Calculated properties

1. FeSi-type manganese silicide, (001) biaxial strain, ε$_{∥}$ = -1.5%, ε$_{⊥}$ = 0: DFT (PBE) total magnetic moment per atom 0.47 μB per atom [experiment: unstrained MnSi (P213): saturation moment per atom 0.2 μB (magnetization measurement)]